First-principles data

HSE06+D3(BJ) run on 1T-TiSe2 (P-3m1), at 4 GPa, starting from the octahedral 1T phase finished: density of states within about 0.2 eV of the Fermi energy = 0.138 states/eV per atom
PBEsol+SOC run on MnFe2PdPt2 (P4mm) (remark: not the ground state) finished: density of states within about 0.2 eV of the Fermi energy = 0.713 states/eV per atom, largest atomic spin magnetic moment = 3.710 Bohr magnetons, maximum absolute site-resolved orbital moment m_orb = 0.066 Bohr magnetons
HSE06 run on Be2Zn2STe3 (R3m), [11-20]–[0001] shear strain: +2.25% finished: mean nearest-neighbour distance = 2.366 Å, minimum distance from Be to its nearest neighbors = 2.080 Å, longest Be–X distance (X = first-shell neighbor) = 2.470 Å
SOGGA run on Cd2SSe (R-3m), +1.5% shear strain between [1-100] and [11-20] finished: elastic strain energy = 0.429 meV per atom, τ_shear = 0.451 GPa
AM05 run on In2F3 (C2/m) finished: formation energy per atom = -1.97 eV/atom
PBEsol run on CuCo4Ni3 (C2/m) finished: density of states within about 0.2 eV of the Fermi energy = 1.087 states/eV per atom, spin polarization P close to the Fermi level = -71.63 %, largest atomic spin magnetic moment = 1.602 Bohr magnetons
HSE06 run on Sr2S3 (P-1) finished: mean atomic volume = 26.1 Å³/atom
SOGGA run on MgPt4Zn3 (I4/mmm), (100) in-plane biaxial strain of -2.4% finished: calculated band gap = 0.00 eV